Computed values

compound	case	method	charge-state transition level (+/-) referenced to the VBM [eV]	charge-state transition level (+/-) under the CBM [eV]
frankdicksonite (BaF$_2$)	hydrogen interstitial defect	r2SCAN with HSE06 band edges	5.61	3.16